Computed values

[the Bethe-Salpeter equation (on r2SCAN's bands, from HSE06's gap)] fluorite CeO2, gap: HSE06: first bright exciton energy (based on the HSE06 gap) = 3.30 eV
[the Bethe-Salpeter equation (on r2SCAN's bands, from HSE06's gap)] LiNbO2 (P63/mmc), gap: HSE06: first bright exciton energy (based on the HSE06 gap) = 2.22 eV
[the Bethe-Salpeter equation (on r2SCAN's bands, from HSE06's gap)] SrAl2S4 (Cccm, no. 66), gap: HSE06: first bright exciton energy (based on the HSE06 gap) = 4.83 eV
[the Bethe-Salpeter equation (on r2SCAN's bands, from HSE06's gap)] LuInO3 (P63cm), gap: HSE06: first bright exciton energy (based on the HSE06 gap) = 3.34 eV
[the Bethe-Salpeter equation (on r2SCAN's bands, from HSE06's gap)] K2ZnGe2O6 (C2221, no. 20), gap: HSE06: first bright exciton energy (based on the HSE06 gap) = 4.13 eV
[the Bethe-Salpeter equation (on r2SCAN's bands, from HSE06's gap)] NaSr3NbO6 (R-3c, no. 167), gap: HSE06: first bright exciton energy (based on the HSE06 gap) = 3.89 eV
[the Bethe-Salpeter equation (on r2SCAN's bands, from HSE06's gap)] Ta2P4O15 (P21, no. 4), gap: HSE06: first bright exciton energy (based on the HSE06 gap) = 4.94 eV
[the Bethe-Salpeter equation (on r2SCAN's bands, from HSE06's gap)] Sr23Hf4SnO32 (Cmmm, no. 65), gap: HSE06: first bright exciton energy (based on the HSE06 gap) = 2.74 eV
[the Bethe-Salpeter equation (on r2SCAN's bands, from HSE06's gap)] LuBi3O6 (R-3), gap: HSE06: first bright exciton energy (based on the HSE06 gap) = 3.20 eV
[the Bethe-Salpeter equation (on r2SCAN's bands, from HSE06's gap)] Sr3Ga2O6 (P21, no. 4), gap: HSE06: first bright exciton energy (based on the HSE06 gap) = 4.24 eV
[the Bethe-Salpeter equation (on r2SCAN's bands, from HSE06's gap)] Zn(NH3)CO3 (Pna21, no. 33), gap: HSE06: first bright exciton energy (based on the HSE06 gap) = 5.58 eV
[the Bethe-Salpeter equation (on r2SCAN's bands, from HSE06's gap)] Cs2Te2 (Pbam), gap: HSE06: first bright exciton energy (based on the HSE06 gap) = 1.91 eV
[the Bethe-Salpeter equation (on r2SCAN's bands, from HSE06's gap)] zircon-type LuVO4 (I41/amd), gap: HSE06: first bright exciton energy (based on the HSE06 gap) = 3.56 eV